DFT results

Calculations on a Cl atom (bonded to Mo; one of 2 alike) of intact adsorbed MoO2Cl2 on AlN(0001) surface with 3/4 of the topmost Al atoms terminated by OH and the remaining 1/4 by H2O (coverage = 1.00/nm2) with r²SCAN+rVV10 (remark: the slab has an unscreened polarization field; the surface is metastable, as it has a lower form) yield a bonded Cl–Mo distance of 2.29 Å and a Δz above the uppermost heavy atom of the adsorbate-free surface of 4.4 Å.